Calculated properties

Compound	Space group	System	Functional	Result
K2BrClF2	#8	-	r²SCAN+rVV10	net magnetic moment μ 0.00 Bohr magnetons per atom
KVF6	R-3	-	HSE	calculated min. direct gap 5.07 eV
CoMoN2	#187	-	r²SCAN	net magnetic moment μ 0.00 Bohr magnetons per atom
NH3OF4	#146	-	r²SCAN+D4	V/N 13.1 Å³ per atom
Ti4InC2S	#187	-	phonons alone in r²SCAN, at 300 K	electronic mean free path ℓ at T = 300 K calculated with r²SCAN 15.5 nm
BaTeCl6	#148	-	r²SCAN+rVV10	ΔEf -1.56 eV per atom
BeWN2	R3m	-	B3LYP	calculated band gap 2.35 eV
CaSn	#123	wavelength: 555, thickness: 10	GGA-PBEsol	smallest eigenvalue of the plasma frequency tensor 3.11 eV; ωp,mid/ωp,max (principal values) 1; reflectance at 555 nm 46 %; negative of the ratio of the real to the imaginary part of the permittivity at 555 nm 0.02; lightness index L* 75; a* 7